Simulation summary

tetragonal KHBr2 [I4/mcm, no. 140] by r2SCAN => CBM effective mass 0.36 m_e
(11-20)-oriented rhombohedral Al3CuCo surface [R3m, no. 160], t_film = 6.8 Å by PBEsol => theoretical energy gap 0.00 eV
(100)-oriented orthorhombic MgBaS2 surface [Pnma, no. 62], t_film = 14.3 Å by EV93 => E_vac − E_CBM 3.11 eV
(100)-oriented tetragonal InPt4 surface [I4/m, no. 87], t_film = 9.4 Å by HISS => electron work function 5.04 eV
monoclinic VNbHf2N4 [Cm, no. 8], neutral missing N atom (Va_N) (next to 4 Hf, 1 Nb and 1 V), 32-site supercell by PBEsol => electronic DOS in a window of about ±0.4 eV centered on the Fermi energy 0.347 states/eV per atom
monoclinic Zn5Au7La [C2, no. 5], neutral missing Au atom (VAu) (next to 9 Au, 1 La and 4 Zn), vs. pure elements, 26 atoms/cell by PBEsol => E_form 0.87 eV
In2Al5P3As4 [R3m], Sb substituting for As (site 3 of 4), 1 in 12 by HSE06 (remark: doubtful: it includes the strain energy of another functional's geometry) => substitution energy E_sub 0.75 eV
monoclinic LuLa3O6 [Pm, no. 6], neutral missing La atom (VLa) (site 2 of 3), 30-site supercell by PBEsol => maximum atom-resolved spin moment 0.550 μ_B
(010)-oriented orthorhombic ordered Mg0.5Cd0.5S0.5Se0.5 surface [Pmc21, no. 26], t_film = 7.2 Å by HSE06 => theoretical energy gap 2.94 eV
orthorhombic Co3Ru3Ta2 [Pmm2, no. 25], Ni at the Co position (NiCo) (site 1 of 2), 1 out of 12 by r2SCAN => unit-cell edge length a 3.755 Å, cell length b 5.321 Å, unit-cell parameter c 5.289 Å, average nearest-neighbor distance at the 12-coordinate dopant site 2.637 Å, lattice volume change on a per-atom basis 0.071 %
Hg5Se3Te2 [Imm2], (100) surface, 8.9 Å film by LDA (remark: doubtful: the cells may differ in a second way, such as a distortion that only some of them made, so their differences needn't come from the stated change) => E_vac − E_CBM 4.59 eV
trigonal Ni4Co5Ir [P3m1, no. 156], Pd at the Ni position (PdNi) (site 2 of 4), doped with 25% palladium by PBEsol => unit-cell edge length a 2.551 Å, unit-cell parameter c 20.25 Å, average nearest-neighbor distance at the 12-coordinate dopant site 2.643 Å, lattice volume change on a per-atom basis 4.128 %
TiCr2 [Fd-3m], Cu substituting for Ti, 1 in 8 by r2SCAN+rVV10 => electronic DOS in a window of about ±0.4 eV centered on the Fermi energy 0.832 states/eV per atom
tetragonal SnZrSe4 [I-4, no. 82], I at the Se position (ISe), 1 out of 20 by HSE06 => theoretical widest band gap in the vicinity of the Fermi level 1.415 eV, theoretical occupied-unoccupied gap 0.000 eV
orthorhombic ZnCu5Pt2 [Pbam, no. 55], Mn at the Cu position (MnCu) (site 3 of 3), 1 out of 20 by PBEsol => electronic DOS in a window of about ±0.4 eV centered on the Fermi energy 0.271 states/eV per atom, electron spin polarization in an energy window around E_F -4.87 %, net μ_spin per cell 4.389 μ_B, maximum atom-resolved spin moment 3.705 μ_B
rhombohedral ordered Ge0.5Si0.5C [R3m, no. 160], neutral missing Si atom (VSi), 28-site supercell by r2SCAN+D3(BJ) (remark: doubtful: a label or description may not fit the structure that was computed) => avg. 1NN radial relaxation around the defect (+ outward, − inward) 0.268 Å
LaPd8In2 [P-1], (010) surface, 6.2 Å film by N12 (remark: doubtful) => electronic DOS in a window of about ±0.2 eV centered on the Fermi energy 0.348 states/eV per atom
Sc5Ge3 [P63/mcm], Ti substituting for Sc (8-fold site), 1 in 20 by optB88-vdW => electronic DOS in a window of about ±0.4 eV centered on the Fermi energy 0.731 states/eV per atom
(101)-oriented tetragonal Sn4CuCo surface [P4/mmm, no. 123], t_film = 14.4 Å by LDA => electronic DOS in a window of about ±0.2 eV centered on the Fermi energy 0.511 states/eV per atom
(101)-oriented tetragonal InAu2Hf2 surface [P42/mnm, no. 136], t_film = 10.2 Å by PBEsol => surface energy 1.66 J/m²
monoclinic Zn4YMg8 [C2/m, no. 12], neutral missing Y atom (VY), 52-site supercell by PBEsol => electronic DOS in a window of about ±0.4 eV centered on the Fermi energy 0.371 states/eV per atom
NbSi4C5 [P3m1], neutral C vacancy (site 5 of 5), 70-atom cell by MS1 => electronic DOS in a window of about ±0.4 eV centered on the Fermi energy 0.243 states/eV per atom
monoclinic Pb6S4SeTe [Cm, no. 8], neutral Te-on-S antisite (TeS) (site 2 of 4), vs. pure elements, 36 atoms/cell by rVV10 => E_form 0.70 eV
cubic MoV6Si [Pm-3, no. 200] by OFR2 => electronic DOS in a window of about ±0.4 eV centered on the Fermi energy 0.930 states/eV per atom
(010)-oriented orthorhombic Sn3Si6C surface [Imm2, no. 44], t_film = 3.9 Å by PBEsol => E_vac − E_CBM 4.71 eV
orthorhombic VTaO5 [Pnma, no. 62], As at the O position (As_O) (site 1 of 4), 1 out of 20 by HSE06 (remark: doubtful: it includes the strain energy of another functional's geometry) => substitution energy E_sub 6.89 eV
Y2OBr2, free-standing 2D crystal by AM05 => E_vac − E_CBM 4.03 eV
trigonal ZrSc3Ge2C2 [P3m1, no. 156], Ti at the Sc position (TiSc) (site 1 of 3), 1 out of 12 by optB88-vdW => electronic DOS in a window of about ±0.4 eV centered on the Fermi energy 0.284 states/eV per atom
Ta2NbRu [Fm-3m] by r2SCAN => electronic DOS in a window of about ±0.2 eV centered on the Fermi energy 0.618 states/eV per atom, avg. Fermi velocity v_F 5.075 10⁵ m/s
(100)-oriented monoclinic Cu5Ni4Co surface [C2/m, no. 12], t_film = 18.6 Å by WC => magnetic moment 0.35 μ_B/atom
tetragonal ordered Al0.25In0.5Ga0.25N [I-4, no. 82] by LDA => volume per atom 12.7 A^3/atom
(0001)-oriented hexagonal tricopper silicide surface [P63/mmc, no. 194], t_film = 10.2 Å by r2SCAN => electron work function 4.94 eV